Computed values

AlMe2Cl adsorbed on hydroxylated α-Al2O3(0001), with 15.3 bridging OH per nm², coverage 0.73 per nm², intact by RPA+rSE@PBEsol//r2SCAN+rVV10 (remark: not checked against measurements; counts from the monomer, though the vapour can be largely dimers) => adsorption energy, defined as E(adsorbate/surface) − E(surface) − E(free adsorbate) -1.87 eV
CHF3 adsorbed on Ge(100)-(2×1), with one Cl on each dimer atom, coverage 0.78 per nm², intact by rev-vdW-DF2//r2SCAN+rVV10 (remark: not checked against measurements) => adsorption energy, defined as E(adsorbate/surface) − E(surface) − E(free adsorbate) -0.14 eV